Simulation summary

Crystal, Symmetry, Case, Theory, Volume per atom [Å^3/atom]
SnSb₂Se₂Te₂, R-3m, -, LDA, 27.4
ordered Hg₀.₅Zn₀.₅S, P3m1, -, PBE+D3(BJ), 22.8
Ge₅Si₂C₃, Cm, pressurized to 8 GPa, GGA-PBEsol, 13.1
ZrCdH₃, Cmcm, -, GGA-PBEsol, 11.1